Calculated properties

At the r²SCAN level, the (101) surface of La2PdGa10 (I4/mmm) (4.3 Å film) shows a mean nearest-neighbour distance of 2.620 angstrom, a height difference between the highest and lowest nuclei in the film of 3.475 angstrom and a separation of the closest pair of atoms of 2.476 angstrom.
According to r²SCAN, the (101) face of zirconium gold germanide (Zr₄AuGe) (No. 124) (6.3 Å film) has a mean nearest-neighbour distance of 2.784 angstrom, a height difference between the highest and lowest nuclei in the film of 4.743 angstrom and a separation of the closest pair of atoms of 2.697 angstrom.